Calculations on the reaction O-H* + Ru(EtCp)2 → O-Ru(EtCp)* + EtCpH (Ru(EtCp)2 = bis(ethylcyclopentadienyl)ruthenium) at a full inhibitor layer of methanesulfonic acid (bound by MeSO3H + OH* → CH3SO3* + H2O; 3.4 per nm²), less one molecule per cell, on amorphous SiO2 with 4.1 OH per 100 Å² of surface (1.45 nm² supercell, gas pressure 10 Pa) with transition-state theory on HSE06-D3(BJ)//r2SCAN+rVV10 (remark: not checked against measurements; from a constrained structure, not a true saddle; one patch of a glass that a learned potential made; the slab has a lower form; with estimated vibrations) yield a log10(net TOF / s⁻¹) at 150 °C, without competing reactions of -30.3, a log10(net TOF / s⁻¹) at 250 °C, without competing reactions of -25.1 and a log10(net TOF / s⁻¹) at 350 °C, without competing reactions of -21.6.